Simulation summary

formula  space group  case  functional  remark  result
Ag6ZnGa5  C2/m  neutral Ga-on-Ag antisite (site 2 of 2), 36-atom cell  PBEsol  -  density of states N(E) averaged over approximately E<sub>F</sub> ± 0.4 eV 0.333 states/eV per atom
(110)-oriented CuPtSb surface  F-43m  12.9-Å-thick slab  HSE06  -  density of states N(E) averaged over approximately E<sub>F</sub> ± 0.2 eV 0.362 states/eV per atom
Zr6VSb2  P31m  In substituting for Sb, 1 in 6  HSE03  -  density of states N(E) averaged over approximately E<sub>F</sub> ± 0.4 eV 0.708 states/eV per atom
(110)-oriented TaMn surface  Pm-3m  10.7-Å-thick slab  optPBE-vdW  -  work function φ 4.80 eV
(10-11)-oriented Ir<sub>2</sub>PdSn<sub>4</sub> surface  R-3m  3.6-Å-thick slab  PBEsol  -  density of states N(E) averaged over approximately E<sub>F</sub> ± 0.2 eV 0.852 states/eV per atom
CoPtNi<sub>6</sub>  P-6m2  neutral interstitial H atom, 24 atoms/cell  r2SCAN  -  largest displacement of a host atom 0.042 Å
zinc-blende AlP  F-43m  substitutional Ni impurity at the Al site, 1/27 substitution  r2SCAN  -  a-axis lattice constant 5.470 Å; avg. dopant–NN distance (4 neighbors) 2.290 Å; change in average atomic volume -0.523 %
Ir8Co  I4/mmm  (100) surface, 16.1 Å film  PBEsol  -  γ<sub>surf</sub> 3.40 J/m2
ScZrPtPd  -  slab cut parallel to the (110) plane, thickness of about 9 Å, with substitution of the outermost Pd by Ni  HSE06  -  calculated band-gap energy 0.00 eV
SnSiGe<sub>2</sub>  P3m1  substitutional Bi impurity at the Sn site (site 1 of 4), 1/12 substitution  PBEsol  doubtful  total magnetization of the cell 0.346 μB; highest spin magnetic moment among all atomic sites 0.027 μB
MgNiSi  P4/nmm  substitutional Al impurity at the Ni site, 1/8 substitution  HSE06  doubtful  ΔE<sub>sub</sub> 0.73 eV
YRh<sub>2</sub>Zn<sub>2</sub>  P4/mbm  -  r2SCAN  -  density of states N(E) averaged over approximately E<sub>F</sub> ± 0.2 eV 0.294 states/eV per atom